compound	symmetry	case	functional	result
CeClF$_{2}$	Cmcm	-	HSE	theoretical E$_{g}$ (direct) 4.73 eV
Mg2Pd5Au2	C2/m	-	r²SCAN	magnitude of e²qQ/h at the Au site 110 MHz; highest ν$_{NQR}$(Au) 55.5 MHz
P63/mmc BN(0001) on I-42d SiO2(101)	-	-	r2SCAN+rVV10	ideal work of separation (W$_{sep}$) 0.17 J/m^2; shortest interatomic distance across the interface 2.70 angstrom; interface dipole 0.07 eV
Li7RhO6	R3	-	HSE	theoretical E$_{g}$ (direct) 1.21 eV
CaIr$_{3}$Ge$_{2}$	P6/mmm	193Ir Mössbauer effect	r²SCAN	quadrupole splitting (QS) at the Ir site 1.84 mm/s; electric field gradient (EFG) V$_{zz}$ at iridium nuclei 11.9 ×10²¹ V/m²; EFG asymmetry parameter η at the Ir site 0.13
ZrNb$_{3}$S$_{6}$	P6$_{3}$22	-	r²SCAN	electric field gradient (EFG) V$_{zz}$ at zirconium nuclei -7.64 ×10²¹ V/m²; EFG asymmetry parameter η at the Zr site 0.68; magnitude of e²qQ/h at the Zr site 32.5 MHz; highest ν$_{NQR}$(Zr) 9.07 MHz; electric field gradient (EFG) V$_{zz}$ at sulfur nuclei 1.97 ×10²¹ V/m²; EFG asymmetry parameter η at the S site 0.48
MgIrP	P2$_{1}$/c	193Ir Mössbauer effect	r²SCAN	quadrupole splitting (QS) at the Ir site 1.03 mm/s; electric field gradient (EFG) V$_{zz}$ at iridium nuclei 5.95 ×10²¹ V/m²; EFG asymmetry parameter η at the Ir site 0.88
Ba$_{4}$Nb$_{2}$O$_{9}$	P6$_{3}$/m	substitutional Ti on the Nb site	r2SCAN with HSE06 band edges	(-/0) CTL above the VBM 1.42 eV; (-/0) CTL below the CBM 3.74 eV